First-principles data

| formula | symmetry | system | theory | result |
|---|---|---|---|---|
| trigonal strontium ruthenium oxide (SrRu₂O₆) | P-31m, trigonal | (10-10)-plane biaxial strain: -0.8% | GAM | energy difference ΔE with respect to the unstrained lattice 0.910 meV atom⁻¹; avg. in-plane stress (+ = tension) -0.977 GPa |
| tetragonal Ti₂CuPd₅ intermetallic | I4/mmm, tetragonal | - | TASK | DOS within ~0.2 eV of E_F 0.653 states/eV per atom; spin polarization near the Fermi level 90.39 %; largest local magnetic moment (spin contribution) 0.662 Bohr magnetons |